crystal; symmetry; case; theory; result
HgCN2; P21/c; +2.4% uniaxial strain along [001]; rVV10; "energy relative to the unstrained cell 0.627 meV/atom; uniaxial stress, positive in tension 0.531 GPa"
AuCuF6; R-3, No. 148; applied [0001]–[11-20] shear of +4.5%; PET-MAD-S 1.6 (machine-learned potential); "energy relative to the unstrained cell 2.613 meV/atom; shear stress 1.367 GPa"
ZrRuBr6; P31m; on the lattice of ZrRuI6; vdW-DF2; calculated band gap 1.2 eV
CaBeSi2N4; I-4; -; r²SCAN+D4; electron effective mass 0.79 electron masses